Task: estimate the PBEsol result for a Ti7HfN4(010) slab in Imm2, no. 44 (10.4 Å thick layer).
Answer: E_surf 2.6 J m-2

Task: estimate the r2SCAN result for the (001) surface of Sc3BiTe2 in I4/mmm (8.8 Å film).
Answer: work function φ 3.1 eV

Task: estimate the r2SCAN+D3(BJ) result for a neutral Se vacancy (site 6 of 6) in BiSb5Se6Te3 in P1 (30-atom cell).
Answer: mean outward relaxation of the nearest neighbours around the defect -0.069 Å and maximum displacement of a host atom from its unrelaxed position 0.288 Å

Task: estimate the HSE12 result for a substitutional Hg impurity at the Ga site in L12 GaFe3 (doped with 25% mercury) (remark: doubtful: the run may have ended in a false, metastable or unconverged electronic or spin state).
Answer: density of states within about 0.4 eV of the Fermi energy 0.450 states/eV per atom and spin polarisation near the Fermi level -48.44 %